Calculated properties

A neutral vacancy on the As sublattice in As18H16S22 (space group P-1) was studied in r2SCAN+rVV10, where its change of the net moment by a vacancy equals 1 μB.

Within r2SCAN+rVV10, a neutral Cu vacancy in Sc2PdCu (space group Fm-3m) is found to have a change of the net moment by a vacancy of 0.00 μB.

Within DFT-r2SCAN, a neutral vacancy on the O sublattice in lead aluminum oxide PbAl4O7 (space group C2/c) is found to have a change of the net moment by a vacancy of 0.00 μB.

A neutral O vacancy in Ba3SrHf4O12 (space group Im-3m) was studied in DFT-r2SCAN, where its change of the net moment by a vacancy equals 0.00 μB.

Within DFT-r2SCAN, a neutral vacancy on the Ir sublattice in iridium silicide Ir2Si (space group Pnma) is found to have a change of the net moment by a vacancy of 0.00 μB.

A neutral S vacancy in skutterudite Co2Ge3S3 (space group R-3) was studied in DFT-r2SCAN, where its change of the net moment by a vacancy equals 0.00 μB.

Within DFT-r2SCAN, a neutral vacancy on the S sublattice in Ba4NaS4Si (space group I-4) is found to have a change of the net moment by a vacancy of 0.00 μB.

Within DFT-r2SCAN, a neutral vacancy on the Ba sublattice in barium gold arsenide Ba13Au14As14 (space group P-3) is found to have a change of the net moment by a vacancy of 0.00 μB.

A neutral vacancy on the N sublattice in N33Sc7TaTi22W3 (space group P1) was studied in DFT-r2SCAN, where its change of the net moment by a vacancy equals 0.00 μB.

A neutral O vacancy in cubic perovskite BaMoO3 (space group Pm-3m) was studied in DFT-r2SCAN, where its change of the net moment by a vacancy equals 0.00 μB.

A neutral vacancy on the Cu sublattice in intermetallic Pa3HfCu2Au6 (space group P6/mmm) was studied in DFT-r2SCAN, where its change of the net moment by a vacancy equals -0.41 μB.

Within DFT-r2SCAN, a neutral vacancy on the O sublattice in defect pyrochlore CsO6TaTe (space group Imma) is found to have a change of the net moment by a vacancy of 0.00 μB.

Within DFT-r2SCAN, a neutral vacancy on the Cd sublattice in cadmium tin sulfide CdSnS2 (space group Pnma) is found to have a change of the net moment by a vacancy of 0.00 μB.

A neutral vacancy on the O sublattice in Ir4KO24Sr7Ta4 (space group P1) was studied in DFT-r2SCAN, where its change of the net moment by a vacancy equals 1.1 μB.

Within DFT-r2SCAN, a neutral N vacancy in Hf3Zr2Nb3N8 (space group Im-3m) is found to have a change of the net moment by a vacancy of 0.00 μB.

Within DFT-r2SCAN, a neutral vacancy on the Zn sublattice in wurtzite-stannite copper zinc germanium sulfide is found to have a change of the net moment by a vacancy of 0.00 μB.